First-principles data

| crystal | method | remark | result |
|---|---|---|---|
| Pm-3n Nb3Ge (110)/P-3m1 Ba3MgNb2O9 (11-20) contact | r²SCAN+rVV10 with HSE06 band edges | this method failed a lab check: a barrier's change between two metals on one substrate | ΦBn 0.151 eV; ΦBp 4.11 eV |
| Im-3m Fe (100)/Fd-3m MgAl2O4 (100) contact, coincidence cell 2 | r²SCAN+rVV10 with HSE06 band edges | this method failed a lab check: a barrier's change between two metals on one substrate | ΦBn 3.05 eV; ΦBp 4.22 eV |
| Er3Si5/Ge (110) Schottky contact | r²SCAN with HSE06 band edges | 4f levels left out | ΦBn 0.590 eV; ΦBp 0.0628 eV |
| Ir (111) deposited on Zr-terminated SrZrO3 (101) (orthorhombic perovskite structure) | r²SCAN+rVV10 with HSE06 band edges | - | ΦBn 2.48 eV |
| Pm-3m YPd3 (110)/Ia-3 La2O3 (110) contact | r²SCAN+rVV10 with HSE06 band edges | this method failed a lab check: a barrier's change between two metals on one substrate | ΦBn 1.02 eV; ΦBp 3.89 eV |
| I4/mmm WSi2(101) on I-4 BPO4(100) | r²SCAN+rVV10 with HSE06 band edges | this method failed a lab check: a barrier's change between two metals on one substrate | ΦBn 2.57 eV; ΦBp 7.07 eV |
| I4/mmm TiAl3(101) on I41/a NbO2(101) | r²SCAN+rVV10 with HSE06 band edges | this method failed a lab check: a barrier's change between two metals on one substrate | ΦBn 0.431 eV; ΦBp 1.09 eV |
| P63/mmc Ti2AlC (0001)/P42/nmc HfO2 (001) contact | r²SCAN+rVV10 with HSE06 band edges | this method failed a lab check: a barrier's change between two metals on one substrate | ΦBn 1.20 eV; ΦBp 5.10 eV |